Simulation summary

HSE06 predicts that Cu<sub>2</sub>CdGeS<sub>2</sub>Se<sub>2</sub> in C2, #5 has a unit cell dimension a of 12.18 angstrom, a b-axis length of 5.650 angstrom, a lattice parameter c of 5.664 angstrom, a density of 5.105 g/cm³, a mean nearest-neighbor separation of 2.336 angstrom and a β (conventional cell) of 117.0 deg.